Simulation summary

Calculations on trigonal Al2InP2Sb in P3m1 with GGA-PBEsol yield an elastic constant C33 of 127.4 GPa, an elastic constant C44 of 22.76 GPa, a Poisson's ratio (Hill average) of 0.319, a Vickers hardness (empirical estimate) of 3.886 GPa, a longitudinal speed of sound in a polycrystal of 4.926 km/s and a transverse speed of sound in a polycrystal of 2.542 km/s.
Calculations on rhombohedral SbInS3 in R3c with SCAN+rVV10 yield a formation energy of -0.49 eV per atom.
Calculations on Na3ZnF6 in R3 with GGA-PBEsol yield a theoretical band gap of 0.00 eV.
Calculations on BeSnPAs in I212121 with PET-OMat-S (machine-learned potential) yield a shear modulus (Hill average) of 43.78 GPa, a Young's modulus (Hill average) of 107.4 GPa, a Poisson's ratio (Hill average) of 0.227, a longitudinal speed of sound in a polycrystal of 5.228 km/s, a transverse speed of sound in a polycrystal of 3.109 km/s and an elastic Debye temperature of 369.1 K.
Calculations on B4P2AsSb in P-4m2 with GGA-PBEsol yield an elastic constant C13 of 74.43 GPa, an elastic constant C33 of 281.9 GPa, an elastic constant C44 of 142.2 GPa, a Poisson's ratio (Hill average) of 0.161, a Vickers hardness (empirical estimate) of 18.93 GPa and a longitudinal speed of sound in a polycrystal of 8.175 km/s.
Calculations on orthorhombic SnTi3 in Pmmn with GGA-PBEsol yield a theoretical band gap of 0.00 eV.
Calculations on Mg2Pt4Ag2B in I4/mmm with GGA-PBEsol yield an elastic constant C33 of 230.6 GPa, an elastic constant C44 of 27.94 GPa, a Poisson's ratio (Hill average) of 0.368, a longitudinal speed of sound in a polycrystal of 4.215 km/s, a transverse speed of sound in a polycrystal of 1.929 km/s and an elastic Debye temperature of 262.4 K.
Calculations on LaIrCu in P-6m2 with GAM (remark: doubtful: it relaxed to a cell whose proportions differ from the given one's by over 8%) yield a resistivity times mean free path, ρλ (mean over directions) of 18.61 10⁻¹⁶ Ω m², a resistivity times mean free path, ρλ (in the basal plane) of 15.84 10⁻¹⁶ Ω m², a resistivity times mean free path, ρλ (along c) of 28.64 10⁻¹⁶ Ω m², a Poisson's ratio (Hill average) of 0.350, a longitudinal speed of sound in a polycrystal of 3.318 km/s and a transverse speed of sound in a polycrystal of 1.595 km/s.